Computed values

When the (010) surface of C₇H₈BNO₂ (space group P2₁2₁2₁) (H (out of H₂N) termination above 2 H (out of H₂O), C (out of CH), C₂H (out of C₃H₂), O, CH (out of C₃H₂), H (out of CH), 2 C, B, H, O (out of H₂O), HN (out of H₂N) and C, from the bulk band edges) is calculated with HSE06, the electron affinity is 1.76 eV. We ran r²SCAN on the (100) surface of orthorhombic Ru₂Ge₃ (a half-occupied layer of Ge termination above Ge and Ru, from the bulk band edges) and found that its electron affinity is 4.06 eV. We ran HSE06 on the (111) surface of Cs₂KFeF₆ (space group Fm3̄m) (a half-occupied layer of K termination above Cs, from the bulk band edges) and found that its electron affinity is 0.98 eV. When the (101) surface of AgCuHgSiSe4 (space group I-4) (ending in half a plane of Hg over Se, from the bulk band edges) is calculated with r²SCAN, the electron affinity is 4.90 eV. We ran r²SCAN on the (110) surface of BaZrGeO₅ (space group C2/c) (O termination above Ba, from the bulk band edges) and found that its electron affinity is 3.10 eV. When the (101̄) surface of Cu₂MoO₅ (space group C2/m) (O termination above O, from the bulk band edges) is calculated with r²SCAN, the electron affinity is 5.80 eV. We ran r²SCAN on the (001) surface of CuAu₂F₈ (space group P2₁/c) (a half-occupied layer of Au₂F₆ termination above F, from the bulk band edges) and found that its electron affinity is 7.15 eV. We ran HSE06 on the (110) surface of Cs₃YF₆ (space group I4/mmm) (a half-occupied layer of Cs termination above 2 F, from the bulk band edges) and found that its electron affinity is 0.00 eV.